crystal	case	theory	remark	highest occupied level of the slab's upper half (relative to vacuum) [eV]	lowest unoccupied level of the slab's upper half (relative to vacuum) [eV]
fluorinated monoclinic ZrO2(001), with 7.5 bridging F per nm², after replacing 5.6 O per nm² by 2 F each	1.07 nm² cell	HSE06//r²SCAN+rVV10	-	-10.37	-4.72
initially bare diamond(100), with symmetric dimers (2×1), after adsorbing 2.0 Cl per nm²	1.01 nm² cell	HSE06//r²SCAN+rVV10	r2SCAN+rVV10 missed its lab check on level shifts; r2SCAN+rVV10's magnetism here may be an artefact	-6.43	-3.82
HCl/GaAs(110) (4.4 molecules nm⁻² adsorbed on the clean surface)	A = 1.35 nm² per surface cell	r²SCAN+rVV10	this method missed its lab check on level shifts	-6.23	-4.63
initially bare rutile SnO2(110), after replacing 2.3 O per nm² by S	1.29 nm² cell	HSE06//r²SCAN+rVV10	sensitive to the slab's thickness	-7.65	-6.26
initially bare GaN(10-10), after adsorbing 6.1 F per nm²	0.99 nm² cell	HSE06//r²SCAN+rVV10	a rebuilt layer, which a real surface needn't reach	-6.67	-3.75
initially bare Si0.5Ge0.5(100), with buckled dimers (p(2×2)), after adsorbing 4.9 H per nm²	1.23 nm² cell	HSE06//r²SCAN+rVV10	one random arrangement of the alloy; r2SCAN+rVV10 missed its lab check on level shifts	-5.27	-3.97
S adsorbed on clean Ge(100)-p(2×2) with tilted dimers, 0.8 atoms/nm²	A = 1.28 nm² per surface cell	HSE06//r²SCAN+rVV10	r2SCAN+rVV10 missed its lab check on level shifts	-5.36	-4.53
initially bare rutile TiO2(110), after replacing 5.2 O per nm² by S	A = 1.15 nm² per surface cell	HSE06//r²SCAN+rVV10	sensitive to the slab's thickness	-7.38	-5.19